First-principles data

* adsorbate-free Pd(111), surface Pd atom (bonded to 9 Pd, and to Cl of the adsorbate; 0.1 Å above the adsorbate-free surface's top heavy atom; one of 6 alike) beside the adsorbed product of the step WCl5 → WCl4* + Cl*, areal coverage of 0.95 per square nanometer: r2SCAN ΔSCF on r2SCAN+rVV10 geometries (remark: its lab check passed, but had no case like this; the product may have lower forms) BE(Pd 3d5/2) relative to the Fermi edge with single-line experimental calibration 334.94 eV, palladium 3d5/2 core-electron binding energy shift (ΔCEBE) from the same level in the substrate -0.14 eV, initial-state part of BE(Pd 3d5/2) − BE(substrate Pd 3d5/2) -0.29 eV, final-state (screening) contribution to the Pd 3d5/2 binding energy shift from the substrate line 0.15 eV
* Rh(EtCp)(chd) adsorbed on Rh(211) precovered with 7.9 O per nm², 1.78 nm² cell, chd: 1,3-cyclohexadiene: optB88-vdW//rev-vdW-DF2 (remark: the same calculation in rev-vdW-DF2 missed its lab check on clean surfaces; the layer rearranges into a higher form than its reference, and a lower one may exist; an adsorbate's ring lies on the surface, and has nearly left its metal) adsorption energy E_ads (negative = bound) -1.46 eV, change in adsorbate binding energy from the clean surface (positive = weakened, negative = strengthened) 2.11 eV